First-principles data

Within DFT (PBEsol), Hf$_{3}$Zr$_{2}$Mn (space group Cmmm) is found to have a volume of 19.8 Å³/atom.

Within DFT-LDA, MgZn$_{2}$Te$_{3}$ (010) (space group Cc) (film 6.6 angstroms in thickness) (remark: doubtful: it includes the strain energy of another functional's geometry) is found to have a surface energy of 0.43 J/m2.